Relaxed structures from a DFT study of atomic O adsorbed on Ru(10-15) precovered with 8.9 O per nm²

They can include metastable forms and reference structures, such as a clean host or a free molecule. Learned potentials proposed many of the starting structures, and made any amorphous part.

A slab (O15Ru100), relaxed in rev-vdW-DF2 with the first 50 atoms held:
115
Lattice="14.2115 0 0 -6.4626 11.9131 0 0 0 22.5" pbc="T T F"
Ru 7.378 0.919 6
Ru 6.086 3.301 6
Ru 4.793 5.684 6
Ru 3.501 8.067 6
Ru 2.208 10.449 6
Ru 0.273 0.148 6.134
Ru -1.02 2.53 6.134
Ru -2.312 4.913 6.134
Ru -3.605 7.296 6.134
Ru -4.897 9.678 6.134
Ru 4.793 1.058 6.804
Ru 3.501 3.441 6.804
Ru 2.208 5.824 6.804
Ru 0.916 8.206 6.804
Ru -0.377 10.589 6.804
Ru 11.899 0.287 6.937
Ru 10.607 2.67 6.937
Ru 9.314 5.053 6.937
Ru 8.022 7.435 6.937
Ru 6.729 9.818 6.937
Ru 2.208 1.198 7.607
Ru 0.916 3.581 7.607
Ru -0.377 5.963 7.607
Ru -1.669 8.346 7.607
Ru -2.962 10.729 7.607
Ru 9.314 0.427 7.741
Ru 8.022 2.81 7.741
Ru 6.729 5.192 7.741
Ru 5.437 7.575 7.741
Ru 4.144 9.957 7.741
Ru -0.377 1.338 8.411
Ru -1.669 3.72 8.411
Ru -2.962 6.103 8.411
Ru -4.254 8.485 8.411
Ru -5.547 10.868 8.411
Ru 6.729 0.567 8.544
Ru 5.437 2.949 8.544
Ru 4.144 5.332 8.544
Ru 2.852 7.714 8.544
Ru 1.559 10.097 8.544
Ru 11.25 1.477 9.214
Ru 9.957 3.86 9.214
Ru 8.665 6.242 9.214
Ru 7.372 8.625 9.214
Ru 6.08 11.008 9.214
Ru 4.144 0.706 9.348
Ru 2.852 3.089 9.348
Ru 1.559 5.471 9.348
Ru 0.267 7.854 9.348
Ru -1.026 10.237 9.348
Ru 8.676 1.619 9.993
Ru 7.387 4.007 10.025
Ru 6.096 6.383 10.03
Ru 4.801 8.771 10.009
Ru 3.504 11.15 10.014
Ru 1.548 0.827 10.121
Ru 0.245 3.227 10.128
Ru -1.037 5.594 10.13
Ru -2.341 7.988 10.118
Ru -3.616 10.375 10.153
Ru 6.048 1.742 10.809
Ru 4.747 4.136 10.796
Ru 3.476 6.497 10.808
Ru 2.158 8.895 10.826
Ru 0.901 11.264 10.796
Ru 13.177 0.992 10.919
Ru 11.867 3.365 10.888
Ru 10.588 5.732 10.938
Ru 9.282 8.111 10.922
Ru 7.993 10.5 10.915
Ru 3.55 1.899 11.642
Ru -1.663 11.44 11.619
Ru 10.615 1.109 11.691
Ru 2.247 4.294 11.696
Ru 0.944 6.689 11.657
Ru -0.36 9.086 11.675
Ru 5.437 10.684 11.696
Ru 9.331 3.463 11.794
Ru 8.053 5.908 11.823
Ru 6.725 8.307 11.8
Ru 0.828 1.984 12.401
Ru -1.764 6.794 12.41
Ru -3.058 9.2 12.383
Ru -4.301 11.448 12.393
Ru 8.003 1.329 12.464
Ru -0.489 4.326 12.462
Ru 4.187 8.396 12.47
Ru 2.856 10.805 12.452
Ru 6.809 3.667 12.583
Ru 5.481 6.074 12.655
Ru 12.528 2.07 13.168
Ru 11.211 4.619 13.179
O 2.485 1.245 13.264
Ru 4.253 3.898 13.347
O -0.118 6.112 13.287
Ru 3.025 6.166 13.343
Ru 9.921 6.998 13.292
O -1.449 8.564 13.325
Ru 8.708 9.348 13.29
Ru 7.331 11.627 13.281
Ru 5.536 1.41 13.379
O 1.206 3.709 13.356
Ru 1.727 8.664 13.396
Ru 0.4 11.054 13.369
O 8.441 2.938 13.569
O 7.135 5.402 13.554
O 5.794 7.875 13.563
O 12.757 0.935 14.556
O 4.58 2.648 14.615
O 10.399 5.46 14.554
O 2.307 7.239 14.628
O 9.18 8.053 14.648
O 7.804 10.42 14.628
O 6.052 0.217 14.74
O 1.071 9.833 14.704

A slab (O15Ru100), relaxed in rev-vdW-DF2 with the first 50 atoms held:
115
Lattice="14.2115 0 0 -6.4626 11.9131 0 0 0 22.5" pbc="T T F"
Ru 7.378 0.919 6
Ru 6.086 3.301 6
Ru 4.793 5.684 6
Ru 3.501 8.067 6
Ru 2.208 10.449 6
Ru 0.273 0.148 6.134
Ru -1.02 2.53 6.134
Ru -2.312 4.913 6.134
Ru -3.605 7.296 6.134
Ru -4.897 9.678 6.134
Ru 4.793 1.058 6.804
Ru 3.501 3.441 6.804
Ru 2.208 5.824 6.804
Ru 0.916 8.206 6.804
Ru -0.377 10.589 6.804
Ru 11.899 0.287 6.937
Ru 10.607 2.67 6.937
Ru 9.314 5.053 6.937
Ru 8.022 7.435 6.937
Ru 6.729 9.818 6.937
Ru 2.208 1.198 7.607
Ru 0.916 3.581 7.607
Ru -0.377 5.963 7.607
Ru -1.669 8.346 7.607
Ru -2.962 10.729 7.607
Ru 9.314 0.427 7.741
Ru 8.022 2.81 7.741
Ru 6.729 5.192 7.741
Ru 5.437 7.575 7.741
Ru 4.144 9.957 7.741
Ru -0.377 1.338 8.411
Ru -1.669 3.72 8.411
Ru -2.962 6.103 8.411
Ru -4.254 8.485 8.411
Ru -5.547 10.868 8.411
Ru 6.729 0.567 8.544
Ru 5.437 2.949 8.544
Ru 4.144 5.332 8.544
Ru 2.852 7.714 8.544
Ru 1.559 10.097 8.544
Ru 11.25 1.477 9.214
Ru 9.957 3.86 9.214
Ru 8.665 6.242 9.214
Ru 7.372 8.625 9.214
Ru 6.08 11.008 9.214
Ru 4.144 0.706 9.348
Ru 2.852 3.089 9.348
Ru 1.559 5.471 9.348
Ru 0.267 7.854 9.348
Ru -1.026 10.237 9.348
Ru 8.67 1.62 10.026
Ru 7.357 3.998 10.009
Ru 6.068 6.365 10.016
Ru 4.791 8.763 10.02
Ru 3.492 11.145 10.013
Ru 1.577 0.849 10.12
Ru 0.282 3.234 10.11
Ru -1.005 5.617 10.12
Ru -2.302 8.002 10.129
Ru -3.596 10.387 10.127
Ru 6.089 1.762 10.789
Ru 4.788 4.133 10.798
Ru 3.497 6.513 10.788
Ru 2.195 8.899 10.778
Ru 0.903 11.278 10.786
Ru 13.154 0.961 10.935
Ru 11.858 3.349 10.936
Ru 10.55 5.737 10.948
Ru 7.986 10.491 10.939
Ru 9.275 8.099 10.95
Ru 3.457 1.873 11.62
Ru 2.15 4.245 11.644
Ru 0.861 6.662 11.599
Ru -0.398 9.03 11.628
Ru -1.697 11.388 11.603
Ru 10.606 1.117 11.824
Ru 9.287 3.505 11.826
Ru 8.091 5.931 11.767
Ru 6.733 8.275 11.829
Ru 5.432 10.665 11.822
Ru 0.914 2.029 12.336
Ru -0.392 4.426 12.329
Ru -1.616 6.825 12.352
Ru -2.917 9.212 12.351
Ru -4.191 11.595 12.355
Ru 8.13 1.261 12.595
Ru 5.317 6.141 12.643
Ru 4.207 8.465 12.568
Ru 2.893 10.808 12.585
Ru 6.774 3.473 12.692
Ru 12.58 2.196 13.164
Ru 11.287 4.566 13.163
Ru 10.015 6.977 13.175
Ru 8.714 9.356 13.163
Ru 7.411 11.726 13.161
Ru 5.403 1.439 13.302
Ru 4.184 3.812 13.342
O 7.029 5.371 13.332
Ru 2.838 6.133 13.303
Ru 1.542 8.542 13.345
Ru 0.244 10.922 13.349
O 9.712 0.593 13.582
O 8.498 3 13.594
O 5.837 7.805 13.583
O 4.504 10.157 13.567
O 2.315 4.189 13.718
O -2.542 6.316 14.041
O -5.129 11.1 14.042
O 0.014 1.544 14.067
O -1.275 3.934 14.067
O -3.838 8.72 14.055
O 5.642 3.183 14.411
O 5.748 0.138 14.595
O 1.937 7.106 14.607
O 0.566 9.555 14.638

A slab (O15Ru100), relaxed in rev-vdW-DF2 with the first 50 atoms held:
115
Lattice="14.2115 0 0 -6.4626 11.9131 0 0 0 22.5" pbc="T T F"
Ru 7.378 0.919 6
Ru 6.086 3.301 6
Ru 4.793 5.684 6
Ru 3.501 8.067 6
Ru 2.208 10.449 6
Ru 0.273 0.148 6.134
Ru -1.02 2.53 6.134
Ru -2.312 4.913 6.134
Ru -3.605 7.296 6.134
Ru -4.897 9.678 6.134
Ru 4.793 1.058 6.804
Ru 3.501 3.441 6.804
Ru 2.208 5.824 6.804
Ru 0.916 8.206 6.804
Ru -0.377 10.589 6.804
Ru 11.899 0.287 6.937
Ru 10.607 2.67 6.937
Ru 9.314 5.053 6.937
Ru 8.022 7.435 6.937
Ru 6.729 9.818 6.937
Ru 2.208 1.198 7.607
Ru 0.916 3.581 7.607
Ru -0.377 5.963 7.607
Ru -1.669 8.346 7.607
Ru -2.962 10.729 7.607
Ru 9.314 0.427 7.741
Ru 8.022 2.81 7.741
Ru 6.729 5.192 7.741
Ru 5.437 7.575 7.741
Ru 4.144 9.957 7.741
Ru -0.377 1.338 8.411
Ru -1.669 3.72 8.411
Ru -2.962 6.103 8.411
Ru -4.254 8.485 8.411
Ru -5.547 10.868 8.411
Ru 6.729 0.567 8.544
Ru 5.437 2.949 8.544
Ru 4.144 5.332 8.544
Ru 2.852 7.714 8.544
Ru 1.559 10.097 8.544
Ru 11.25 1.477 9.214
Ru 9.957 3.86 9.214
Ru 8.665 6.242 9.214
Ru 7.372 8.625 9.214
Ru 6.08 11.008 9.214
Ru 4.144 0.706 9.348
Ru 2.852 3.089 9.348
Ru 1.559 5.471 9.348
Ru 0.267 7.854 9.348
Ru -1.026 10.237 9.348
Ru 8.679 1.625 10.016
Ru 7.376 4.012 10.009
Ru 6.085 6.388 10.008
Ru 4.801 8.768 10.016
Ru 3.496 11.149 10.012
Ru 1.551 0.841 10.143
Ru 0.248 3.222 10.127
Ru -1.036 5.591 10.127
Ru -2.342 7.99 10.121
Ru -3.63 10.362 10.123
Ru 6.04 1.739 10.826
Ru 4.763 4.135 10.791
Ru 3.483 6.521 10.829
Ru 2.152 8.89 10.786
Ru 0.898 11.251 10.806
Ru 13.163 0.995 10.929
Ru 11.869 3.351 10.901
Ru 10.585 5.721 10.929
Ru 9.285 8.116 10.927
Ru 7.987 10.516 10.918
Ru 3.499 1.877 11.593
Ru -1.643 11.474 11.644
Ru 2.252 4.277 11.68
Ru 8.03 5.901 11.695
Ru 0.923 6.68 11.653
Ru -0.345 9.068 11.706
Ru 5.467 10.671 11.686
Ru 10.602 1.107 11.793
Ru 9.274 3.524 11.789
Ru 6.705 8.255 11.794
Ru 0.886 1.903 12.393
Ru -0.492 4.368 12.444
Ru -1.772 6.788 12.411
Ru -3.049 9.098 12.411
Ru -4.38 11.581 12.378
Ru 6.795 3.581 12.464
Ru 4.197 8.488 12.49
Ru 2.844 10.826 12.527
Ru 8.096 1.331 12.601
Ru 5.452 6.117 12.678
Ru 12.527 2.187 13.178
Ru 11.237 4.569 13.18
O 1.179 3.618 13.309
Ru 4.272 3.919 13.326
O -0.105 6.113 13.298
Ru 9.827 6.987 13.275
Ru 1.703 8.693 13.324
Ru 8.658 9.309 13.283
O -2.776 10.909 13.256
Ru 0.385 10.962 13.348
Ru 7.412 11.606 13.266
Ru 5.471 1.478 13.391
Ru 3.006 6.16 13.357
O -1.391 8.508 13.373
O 9.738 0.561 13.56
O 8.377 3.091 13.584
O 5.805 7.918 13.563
O 4.6 5.559 14.435
O 12.878 0.967 14.475
O 10.29 5.411 14.472
O 5.986 0.019 14.62
O 4.59 2.583 14.638
O 2.121 7.399 14.561
O 8.988 7.94 14.633
O 7.761 10.39 14.634

A slab (O15Ru100), relaxed in rev-vdW-DF2 with the first 50 atoms held:
115
Lattice="14.2115 0 0 -6.4626 11.9131 0 0 0 22.5" pbc="T T F"
Ru 7.378 0.919 6
Ru 6.086 3.301 6
Ru 4.793 5.684 6
Ru 3.501 8.067 6
Ru 2.208 10.449 6
Ru 0.273 0.148 6.134
Ru -1.02 2.53 6.134
Ru -2.312 4.913 6.134
Ru -3.605 7.296 6.134
Ru -4.897 9.678 6.134
Ru 4.793 1.058 6.804
Ru 3.501 3.441 6.804
Ru 2.208 5.824 6.804
Ru 0.916 8.206 6.804
Ru -0.377 10.589 6.804
Ru 11.899 0.287 6.937
Ru 10.607 2.67 6.937
Ru 9.314 5.053 6.937
Ru 8.022 7.435 6.937
Ru 6.729 9.818 6.937
Ru 2.208 1.198 7.607
Ru 0.916 3.581 7.607
Ru -0.377 5.963 7.607
Ru -1.669 8.346 7.607
Ru -2.962 10.729 7.607
Ru 9.314 0.427 7.741
Ru 8.022 2.81 7.741
Ru 6.729 5.192 7.741
Ru 5.437 7.575 7.741
Ru 4.144 9.957 7.741
Ru -0.377 1.338 8.411
Ru -1.669 3.72 8.411
Ru -2.962 6.103 8.411
Ru -4.254 8.485 8.411
Ru -5.547 10.868 8.411
Ru 6.729 0.567 8.544
Ru 5.437 2.949 8.544
Ru 4.144 5.332 8.544
Ru 2.852 7.714 8.544
Ru 1.559 10.097 8.544
Ru 11.25 1.477 9.214
Ru 9.957 3.86 9.214
Ru 8.665 6.242 9.214
Ru 7.372 8.625 9.214
Ru 6.08 11.008 9.214
Ru 4.144 0.706 9.348
Ru 2.852 3.089 9.348
Ru 1.559 5.471 9.348
Ru 0.267 7.854 9.348
Ru -1.026 10.237 9.348
Ru 8.683 1.62 10.022
Ru 7.392 4.021 10.022
Ru 6.077 6.372 9.971
Ru 4.806 8.762 10.003
Ru 3.512 11.143 10.013
Ru 1.558 0.869 10.139
Ru 0.248 3.219 10.117
Ru -1.034 5.596 10.11
Ru -2.347 8.005 10.13
Ru -3.61 10.358 10.135
Ru 6.059 1.737 10.803
Ru 4.77 4.145 10.801
Ru 3.48 6.507 10.825
Ru 2.148 8.903 10.798
Ru 0.888 11.264 10.803
Ru 13.168 0.981 10.931
Ru 11.864 3.339 10.912
Ru 10.588 5.746 10.942
Ru 9.309 8.163 10.926
Ru 7.966 10.506 10.938
Ru 2.226 4.292 11.648
Ru -1.66 11.448 11.621
Ru 3.458 1.881 11.679
Ru 8.057 5.887 11.74
Ru 0.934 6.684 11.65
Ru 6.703 8.266 11.699
Ru -0.35 9.081 11.697
Ru 5.444 10.598 11.732
Ru 10.621 1.1 11.798
Ru 9.283 3.524 11.797
Ru -4.352 11.571 12.348
Ru 0.893 2.006 12.406
Ru -0.493 4.45 12.435
Ru -1.699 6.78 12.397
Ru 4.086 8.476 12.424
Ru 6.803 3.535 12.485
Ru -3.02 9.145 12.486
Ru 2.817 10.844 12.529
Ru 8.146 1.327 12.59
Ru 5.403 6.035 12.559
Ru 12.494 2.264 13.145
Ru 11.241 4.566 13.215
Ru 10.007 6.822 13.227
O 7.076 6.92 13.157
Ru 8.481 9.424 13.249
Ru 7.373 11.705 13.208
Ru 5.458 1.513 13.342
O 1.205 3.758 13.292
O -0.061 6.149 13.334
Ru 3.043 6.179 13.343
Ru 1.673 8.736 13.324
O -2.736 10.987 13.274
Ru 4.303 3.847 13.372
O -1.335 8.513 13.365
Ru 0.378 11.006 13.353
O 9.758 0.562 13.576
O 8.386 3.087 13.6
O 6.607 9.982 13.624
O 3.572 2.058 13.737
O -0.155 1.501 14.096
O -4.205 8.643 14.094
O 4.656 5.451 14.392
O 5.998 0.165 14.599
O 10.372 5.51 14.588
O 2.258 7.473 14.55

A slab (O16Ru100), relaxed in rev-vdW-DF2 with the first 50 atoms held:
116
Lattice="14.2115 0 0 -6.4626 11.9131 0 0 0 22.5" pbc="T T F"
Ru 7.378 0.919 6
Ru 6.086 3.301 6
Ru 4.793 5.684 6
Ru 3.501 8.067 6
Ru 2.208 10.449 6
Ru 0.273 0.148 6.134
Ru -1.02 2.53 6.134
Ru -2.312 4.913 6.134
Ru -3.605 7.296 6.134
Ru -4.897 9.678 6.134
Ru 4.793 1.058 6.804
Ru 3.501 3.441 6.804
Ru 2.208 5.824 6.804
Ru 0.916 8.206 6.804
Ru -0.377 10.589 6.804
Ru 11.899 0.287 6.937
Ru 10.607 2.67 6.937
Ru 9.314 5.053 6.937
Ru 8.022 7.435 6.937
Ru 6.729 9.818 6.937
Ru 2.208 1.198 7.607
Ru 0.916 3.581 7.607
Ru -0.377 5.963 7.607
Ru -1.669 8.346 7.607
Ru -2.962 10.729 7.607
Ru 9.314 0.427 7.741
Ru 8.022 2.81 7.741
Ru 6.729 5.192 7.741
Ru 5.437 7.575 7.741
Ru 4.144 9.957 7.741
Ru -0.377 1.338 8.411
Ru -1.669 3.72 8.411
Ru -2.962 6.103 8.411
Ru -4.254 8.485 8.411
Ru -5.547 10.868 8.411
Ru 6.729 0.567 8.544
Ru 5.437 2.949 8.544
Ru 4.144 5.332 8.544
Ru 2.852 7.714 8.544
Ru 1.559 10.097 8.544
Ru 11.25 1.477 9.214
Ru 9.957 3.86 9.214
Ru 8.665 6.242 9.214
Ru 7.372 8.625 9.214
Ru 6.08 11.008 9.214
Ru 4.144 0.706 9.348
Ru 2.852 3.089 9.348
Ru 1.559 5.471 9.348
Ru 0.267 7.854 9.348
Ru -1.026 10.237 9.348
Ru 8.69 1.623 10.032
Ru 7.397 4.018 10.025
Ru 6.077 6.371 9.97
Ru 4.806 8.762 10.003
Ru 3.511 11.146 10.013
Ru 1.56 0.868 10.139
Ru 0.25 3.215 10.115
Ru -1.042 5.6 10.108
Ru -2.345 7.997 10.136
Ru -3.61 10.362 10.133
Ru 6.055 1.738 10.806
Ru 4.771 4.145 10.8
Ru 3.479 6.507 10.825
Ru 2.149 8.903 10.796
Ru 0.886 11.262 10.804
Ru 13.173 0.976 10.911
Ru 11.882 3.336 10.946
Ru 10.584 5.754 10.937
Ru 9.306 8.174 10.922
Ru 7.966 10.498 10.936
Ru 2.227 4.292 11.65
Ru -1.662 11.45 11.624
Ru 3.463 1.886 11.674
Ru 8.059 5.887 11.734
Ru 0.931 6.684 11.658
Ru 6.704 8.264 11.695
Ru -0.356 9.077 11.694
Ru 5.441 10.594 11.731
Ru 10.653 1.094 11.804
Ru 9.288 3.537 11.812
Ru -4.359 11.576 12.348
Ru 0.883 2.019 12.401
Ru -0.47 4.453 12.406
Ru -1.705 6.751 12.407
Ru 4.086 8.474 12.423
Ru 6.802 3.535 12.487
Ru -3.037 9.16 12.479
Ru 2.813 10.843 12.525
Ru 8.13 1.327 12.592
Ru 5.404 6.036 12.558
Ru 10.023 6.827 13.192
O 7.08 6.919 13.153
Ru 7.357 11.721 13.2
Ru 5.462 1.513 13.344
Ru 12.463 2.308 13.252
O 1.211 3.766 13.302
Ru 11.201 4.589 13.31
O -0.061 6.148 13.342
Ru 3.044 6.179 13.344
Ru 1.671 8.737 13.323
Ru 8.457 9.436 13.259
O -2.739 10.998 13.277
Ru 4.301 3.847 13.368
O -1.356 8.506 13.352
Ru 0.376 11.004 13.353
O 9.747 0.559 13.562
O 8.386 3.089 13.598
O 6.581 10.004 13.617
O 3.57 2.056 13.734
O -0.106 1.474 14.088
O -4.226 8.678 14.089
O 4.657 5.449 14.391
O 2.262 7.478 14.549
O 6.001 0.164 14.601
O 11.622 3.187 14.63
O 10.261 5.683 14.641

A slab (O16Ru100), relaxed in rev-vdW-DF2 with the first 50 atoms held:
116
Lattice="14.2115 0 0 -6.4626 11.9131 0 0 0 22.5" pbc="T T F"
Ru 7.378 0.919 6
Ru 6.086 3.301 6
Ru 4.793 5.684 6
Ru 3.501 8.067 6
Ru 2.208 10.449 6
Ru 0.273 0.148 6.134
Ru -1.02 2.53 6.134
Ru -2.312 4.913 6.134
Ru -3.605 7.296 6.134
Ru -4.897 9.678 6.134
Ru 4.793 1.058 6.804
Ru 3.501 3.441 6.804
Ru 2.208 5.824 6.804
Ru 0.916 8.206 6.804
Ru -0.377 10.589 6.804
Ru 11.899 0.287 6.937
Ru 10.607 2.67 6.937
Ru 9.314 5.053 6.937
Ru 8.022 7.435 6.937
Ru 6.729 9.818 6.937
Ru 2.208 1.198 7.607
Ru 0.916 3.581 7.607
Ru -0.377 5.963 7.607
Ru -1.669 8.346 7.607
Ru -2.962 10.729 7.607
Ru 9.314 0.427 7.741
Ru 8.022 2.81 7.741
Ru 6.729 5.192 7.741
Ru 5.437 7.575 7.741
Ru 4.144 9.957 7.741
Ru -0.377 1.338 8.411
Ru -1.669 3.72 8.411
Ru -2.962 6.103 8.411
Ru -4.254 8.485 8.411
Ru -5.547 10.868 8.411
Ru 6.729 0.567 8.544
Ru 5.437 2.949 8.544
Ru 4.144 5.332 8.544
Ru 2.852 7.714 8.544
Ru 1.559 10.097 8.544
Ru 11.25 1.477 9.214
Ru 9.957 3.86 9.214
Ru 8.665 6.242 9.214
Ru 7.372 8.625 9.214
Ru 6.08 11.008 9.214
Ru 4.144 0.706 9.348
Ru 2.852 3.089 9.348
Ru 1.559 5.471 9.348
Ru 0.267 7.854 9.348
Ru -1.026 10.237 9.348
Ru 8.662 1.607 9.972
Ru 7.387 3.993 10.005
Ru 6.1 6.386 10.019
Ru 4.81 8.764 10.038
Ru 3.512 11.155 10.021
Ru 1.538 0.832 10.097
Ru 0.236 3.228 10.141
Ru -1.024 5.595 10.129
Ru -2.329 8.014 10.136
Ru -3.609 10.368 10.131
Ru 6.08 1.755 10.813
Ru 4.729 4.12 10.82
Ru 3.481 6.506 10.813
Ru 2.198 8.891 10.809
Ru 0.896 11.287 10.797
Ru 13.159 0.99 10.935
Ru 11.889 3.407 10.922
Ru 10.562 5.737 10.94
Ru 9.296 8.135 10.903
Ru 7.988 10.479 10.923
Ru 0.93 6.684 11.649
Ru -0.46 9.024 11.624
Ru -1.706 11.402 11.625
Ru 10.642 1.106 11.733
Ru 3.516 1.904 11.664
Ru 9.278 3.488 11.708
Ru 2.231 4.283 11.662
Ru 8.033 5.824 11.741
Ru 6.764 8.24 11.804
Ru 5.395 10.671 11.798
Ru -1.75 6.803 12.344
Ru -4.318 11.585 12.314
Ru 0.88 1.959 12.408
Ru 6.657 3.73 12.441
Ru -2.997 9.207 12.362
Ru -0.451 4.398 12.485
Ru 5.491 6.056 12.498
Ru 2.924 10.747 12.482
Ru 7.971 1.218 12.567
Ru 4.241 8.492 12.792
Ru 12.603 2.044 13.198
O 9.644 2.128 13.154
Ru 9.96 6.972 13.203
Ru 8.664 9.48 13.225
Ru 5.59 1.384 13.309
O 1.224 3.708 13.31
Ru 11.047 4.662 13.254
O -0.134 6.242 13.315
Ru 2.952 6.319 13.347
Ru 0.255 11.059 13.323
Ru 7.339 11.706 13.292
O 2.536 1.297 13.352
Ru 4.262 3.887 13.385
Ru 1.684 8.511 13.374
O 9.167 5.253 13.589
O 5.957 7.673 13.573
O 4.538 10.337 13.598
O -0.102 9.157 13.693
O -1.638 3.903 14.082
O -3.863 8.645 14.067
O 7.195 0.69 14.399
O 3.167 8.008 14.482
O 12.84 0.9 14.629
O 4.887 2.563 14.61
O 7.897 10.39 14.638
O 3.455 5.056 14.651

A slab (O16Ru100), relaxed in rev-vdW-DF2 with the first 50 atoms held:
116
Lattice="14.2115 0 0 -6.4626 11.9131 0 0 0 22.5" pbc="T T F"
Ru 7.378 0.919 6
Ru 6.086 3.301 6
Ru 4.793 5.684 6
Ru 3.501 8.067 6
Ru 2.208 10.449 6
Ru 0.273 0.148 6.134
Ru -1.02 2.53 6.134
Ru -2.312 4.913 6.134
Ru -3.605 7.296 6.134
Ru -4.897 9.678 6.134
Ru 4.793 1.058 6.804
Ru 3.501 3.441 6.804
Ru 2.208 5.824 6.804
Ru 0.916 8.206 6.804
Ru -0.377 10.589 6.804
Ru 11.899 0.287 6.937
Ru 10.607 2.67 6.937
Ru 9.314 5.053 6.937
Ru 8.022 7.435 6.937
Ru 6.729 9.818 6.937
Ru 2.208 1.198 7.607
Ru 0.916 3.581 7.607
Ru -0.377 5.963 7.607
Ru -1.669 8.346 7.607
Ru -2.962 10.729 7.607
Ru 9.314 0.427 7.741
Ru 8.022 2.81 7.741
Ru 6.729 5.192 7.741
Ru 5.437 7.575 7.741
Ru 4.144 9.957 7.741
Ru -0.377 1.338 8.411
Ru -1.669 3.72 8.411
Ru -2.962 6.103 8.411
Ru -4.254 8.485 8.411
Ru -5.547 10.868 8.411
Ru 6.729 0.567 8.544
Ru 5.437 2.949 8.544
Ru 4.144 5.332 8.544
Ru 2.852 7.714 8.544
Ru 1.559 10.097 8.544
Ru 11.25 1.477 9.214
Ru 9.957 3.86 9.214
Ru 8.665 6.242 9.214
Ru 7.372 8.625 9.214
Ru 6.08 11.008 9.214
Ru 4.144 0.706 9.348
Ru 2.852 3.089 9.348
Ru 1.559 5.471 9.348
Ru 0.267 7.854 9.348
Ru -1.026 10.237 9.348
Ru 8.663 1.606 9.97
Ru 7.391 3.996 10.003
Ru 6.096 6.381 10.013
Ru 4.812 8.771 10.032
Ru 3.519 11.166 10.024
Ru 1.542 0.835 10.108
Ru 0.24 3.232 10.137
Ru -1.025 5.596 10.133
Ru -2.318 8.016 10.138
Ru -3.627 10.363 10.116
Ru 6.064 1.742 10.826
Ru 4.733 4.138 10.797
Ru 3.471 6.497 10.804
Ru 2.177 8.886 10.806
Ru 0.894 11.293 10.8
Ru 13.168 0.99 10.937
Ru 11.891 3.409 10.921
Ru 10.55 5.734 10.936
Ru 9.295 8.124 10.911
Ru 8.004 10.484 10.945
Ru 0.924 6.685 11.625
Ru -1.651 11.44 11.65
Ru 10.644 1.122 11.734
Ru 3.516 1.919 11.658
Ru 9.289 3.499 11.696
Ru 2.229 4.311 11.694
Ru 8.026 5.829 11.73
Ru -0.415 9.034 11.674
Ru 6.775 8.241 11.804
Ru 5.411 10.683 11.812
Ru -1.774 6.81 12.347
Ru 0.88 1.986 12.408
Ru 6.671 3.709 12.423
Ru -2.995 9.166 12.402
Ru -4.348 11.601 12.406
Ru -0.452 4.395 12.481
Ru 5.398 6.078 12.526
Ru 2.924 10.683 12.486
Ru 7.989 1.271 12.558
Ru 4.251 8.475 12.592
Ru 12.608 2.063 13.193
O 9.665 2.153 13.153
Ru 9.941 6.954 13.201
O 2.524 1.382 13.342
Ru 5.629 1.414 13.343
Ru 4.256 3.972 13.322
Ru 11.044 4.67 13.259
O -0.154 6.233 13.278
Ru 1.584 8.661 13.344
Ru 8.585 9.456 13.251
O -2.668 10.913 13.301
Ru 7.324 11.735 13.309
O 1.23 3.741 13.353
Ru 2.961 6.238 13.353
Ru 0.423 10.995 13.368
O 9.168 5.235 13.616
O 5.869 7.707 13.562
O 4.508 10.237 13.598
O -0.308 9.204 13.734
O -1.64 3.914 14.09
O -3.985 8.619 14.088
O 7.242 0.684 14.391
O 4.847 2.712 14.549
O 12.845 0.919 14.64
O 2.124 7.312 14.601
O 7.747 10.339 14.631
